Simulation summary

HSE12s gives Pb substituting for Nb in HfNb2Mo (P4/mmm) (1 in 16) a density of states within about 0.4 eV of the Fermi level of 0.901 states/eV per atom.